First-principles data

HSEsol gives Ga on Si's site next to Sc on Si's site in 4H-SiC in P63mc (in its lowest form at each charge) (remark: the spin is unsure; not checked against measurements) a relaxation volume ΔV_rel of the 0 charge state of 12.4 Å^3, a slope of the defect formation energy versus biaxial strain in the (001) plane (tensile positive) for charge state 0 of -403 meV/%, a strain derivative of the defect formation energy for uniaxial stress along [100] (tensile strain positive), charge state 0, minimum over defect orientations of -160 meV/% and a rate of change of the formation energy with uniaxial-stress tensile strain along [100], q = 0, highest value over orientations of -157 meV/%.
HSE06 gives Cu in an interstitial position (Cu_{i}) in anatase (TiO2) (in the most stable geometry along its diffusion pathway) (remark: not checked against measurements) a relaxation volume ΔV_rel of the +1 charge state, Fermi energy at the valence band edge of 6.5 Å^3 and a relaxation volume for q = +1, E_F at the CBM of 6.2 Å^3.